Within DFT-r2SCAN, LiB6C [Amm2] is found to have a conduction-band effective mass along a of 0.21 mₑ, an electron effective mass along the c axis of 0.32 mₑ and a m_e*[010] of 0.62 mₑ.

AmZn3P3 [Cmcm, No. 63] was studied in DFT-r2SCAN, where its ΔH_f equals -0.6 eV per atom.

CuNbO3 [Pnma, No. 62] was studied in DFT-r2SCAN, where its average volume of copper atoms by Bader partitioning equals 11.7 Å³, its average volume of niobium atoms by Bader partitioning equals 9.1 Å³ and its average volume of oxygen atoms by Bader partitioning equals 11.8 Å³.

Within DFT-r2SCAN, Ca2MgIn [P4/mmm] is found to have a cell volume per atom of 29 Å³/atom.

Within DFT-r2SCAN, SrHfZrIr2 [I-4m2] is found to have an electronic density of states N(E_F) with SO coupling of 0.64 per eV per atom.

Within r2SCAN+U, TmFe2O4 [C2/m, No. 12] is found to have a max. spin moment in a sphere (excl. 4f moments) of 3.63 μ_B.

Ba3SrNi [Pm-3m, No. 221] was studied in DFT-r2SCAN, where its ΔH_f equals 0.1 eV per atom.

Ba2Ga2Ge [C2/m] was studied in DFT-r2SCAN, where its plasma frequency ω_p equals 2.33 eV, its Fermi-surface rms average of v_F equals 3.91 ×10⁵ m/s, its product of electrical resistivity ρ and carrier mean free path λ equals 37.6 ×10⁻¹⁶ Ω m², its ħω_p,min equals 1.48 eV, its ħω_p (max) equals 3.41 eV and its resistivity–mean free path product along the best axis equals 18.9 ×10⁻¹⁶ Ω m².